Simulation summary

Crystal	Symmetry	Method	Formation energy [eV/atom]
Ni4Au2Si7	C2/m	r²SCAN	-0.33